First-principles data

formula, space group, method, result
Ga2GeAs, P-4m2, r2SCAN, Fermi velocity (RMS average) 8.21 10⁵ m/s; plasma energy along the a direction 5.00 eV; b-axis plasma frequency 5.00 eV; Drude plasma frequency for E ∥ c 3.01 eV
Y2MgAu6, I4/mmm, r2SCAN, Fermi velocity (RMS average) 7.81 10⁵ m/s; plasma energy along the a direction 5.17 eV; b-axis plasma frequency 5.17 eV; Drude plasma frequency for E ∥ c 4.92 eV
B2 AlNi, -, r2SCAN, Fermi velocity (RMS average) 7.83 10⁵ m/s; plasma energy along the a direction 7.34 eV; b-axis plasma frequency 7.34 eV; Drude plasma frequency for E ∥ c 7.34 eV
rhombohedral Nb₄In₂BaKO₁₂, "R3̄m, no. 166", r2SCAN, Fermi velocity (RMS average) 5.03 10⁵ m/s
hexagonal Pt₂Te, "P6₃/mmc, no. 194", r2SCAN, Fermi velocity (RMS average) 7.55 10⁵ m/s; plasma energy along the a direction 5.60 eV; b-axis plasma frequency 5.60 eV; Drude plasma frequency for E ∥ c 7.00 eV
rhombohedral Al₄Si, "R3̄m, no. 166", r2SCAN, Fermi velocity (RMS average) 14.29 10⁵ m/s; plasma energy along the a direction 11.12 eV; b-axis plasma frequency 11.12 eV; Drude plasma frequency for E ∥ c 11.04 eV
hexagonal AlTi₂N, "P6₃/mmc, no. 194", r2SCAN, Fermi velocity (RMS average) 4.14 10⁵ m/s; plasma energy along the a direction 4.14 eV; b-axis plasma frequency 4.14 eV; Drude plasma frequency for E ∥ c 3.54 eV; maximum-to-minimum plasma frequency ratio 1.17
hexagonal SnKS₂, "P6₃/mmc, no. 194", r2SCAN, Fermi velocity (RMS average) 3.37 10⁵ m/s; plasma energy along the a direction 3.37 eV; b-axis plasma frequency 3.37 eV; Drude plasma frequency for E ∥ c 1.20 eV